DFT results

crystal; case; method; remark; adlayer formation energy per adsorbate at 18.1/nm², with bulk Ni as the reference state [eV]; adlayer formation energy per adsorbate at 23.3/nm², with bulk Ni as the reference state [eV]
atomic Ni on the Ni/Si-terminated NiSi(111) surface; periodic surface cell of 1.16 square nanometres; r2SCAN+rVV10//rev-vdW-DF2; "not checked against measurements; the surface itself rearranges; at best metastable in rev-vdW-DF2; may include the slab's own magnetism; may be far too high, as forms that rebuild the surface were set aside"; 0.03; 0.10